DFT results

monoclinic C$_{13}$H$_{9}$NO$_{2}$ (P2$_{1}$, monoclinic) by r2SCAN+rVV10 -> n(N 2p) per atom summed over filled states 2.9, occupied N 2p band centre relative to the VBM -6.67 eV